When a neutral indium vacancy (site 2 of 5) in ordered InAs$_{0.2}$Sb$_{0.8}$ in Cm (calculated in a cell of 30 atoms) is calculated with LDA, the calculated HOMO-LUMO energy gap ΔE$_{HL}$ is 0.000 eV. When a neutral indium vacancy (next to 1 As and 3 P) in In$_2$Al$_5$P$_3$As$_4$ in P1 (calculated in a cell of 42 atoms) is calculated with GGA-PBEsol, the calculated HOMO-LUMO energy gap ΔE$_{HL}$ is 0.000 eV. When Ge substituting for Sn (site 1 of 3) in Pb4Sn3S5Se2 in Cm (1 in 9) is calculated with LDA, the calculated HOMO-LUMO energy gap ΔE$_{HL}$ is 0.088 eV. When a neutral N interstitial in H2HgNCl in Pmma (40-atom cell) is calculated with GW (G0W0 from r2SCAN), the calculated HOMO-LUMO energy gap ΔE$_{HL}$ is 2.894 eV. We ran HSE06 on phosphorus substituting for oxygen (next to 2 Ba and 2 La) in BaLa$_2$O$_4$ in Cmcm (12.5% P doping) and found that its calculated HOMO-LUMO energy gap ΔE$_{HL}$ is 0.000 eV. When phosphorus substituting for sulfur in SnPt$_2$SSe$_5$ in P3m1 (1 of 4 replaced) is calculated with HSE06+D3(BJ), the calculated HOMO-LUMO energy gap ΔE$_{HL}$ is 0.000 eV. We ran DD-r2SCANH on a neutral boron vacancy in KB$_2$TaO$_6$ in Pmn2$_1$ (calculated in a cell of 40 atoms) and found that its calculated HOMO-LUMO energy gap ΔE$_{HL}$ is 3.656 eV, its total magnetization of the cell is 1 μ_B and its largest atomic spin magnetic moment is 0.518 μ_B. When a neutral S vacancy (site 2 of 3) in Pb8S5Se3 in P-1 (32-atom cell) is calculated with optB88-vdW, the calculated HOMO-LUMO energy gap ΔE$_{HL}$ is 0.102 eV. We ran CAM-B3LYP on a neutral chlorine vacancy in BeCu$_2$Cl$_4$ in I$\bar{4}$2m (calculated in a cell of 35 atoms) and found that its calculated HOMO-LUMO energy gap ΔE$_{HL}$ is 4.022 eV, its total magnetization of the cell is 1 μ_B and its largest atomic spin magnetic moment is 0.173 μ_B. We ran HSE06 on chlorine substituting for sulfur in ordered Cd$_{0.5}$Hg$_{0.5}$S$_{0.25}$Te$_{0.75}$ in R3m (1 of 4 replaced) and found that its calculated HOMO-LUMO energy gap ΔE$_{HL}$ is 0.000 eV. We ran RS-DDH on Ce substituting for Ba in scheelite-type BaMoO4 in I41/a (1 in 4) and found that its calculated HOMO-LUMO energy gap ΔE$_{HL}$ is 0.000 eV, its total magnetization of the cell is 2 μ_B and its largest atomic spin magnetic moment is 0.996 μ_B. We ran HSE06 on a neutral sulfur vacancy (next to 3 In and 1 Mg) in Mg$_2$TiIn$_3$S$_8$ in R$\bar{3}$m (calculated in a cell of 28 atoms) and found that its calculated HOMO-LUMO energy gap ΔE$_{HL}$ is 1.619 eV, its total magnetization of the cell is 2 μ_B and its largest atomic spin magnetic moment is 0.863 μ_B.